RPBE on rescaled r²SCAN geometries gives cleavage through a sheet of Bi on Cu sites in the (111) plane of copper (space group #225) (Γ_Bi = 4.52 nm⁻² (1 per 4 primitive 2D cells), cell charge q = 0, cleaved between atomic planes spaced by 2.06 Å) (remark: the same calculation in r2SCAN missed its lab check; the guests by themselves already part the crystal) a change in the relaxed work of separation per Bi atom (its segregation energy from the crystal to the new surface, negative if it embrittles) of -2.45 eV and a relative change in the relaxed work of separation (from the pure crystal's) of -75.5 %.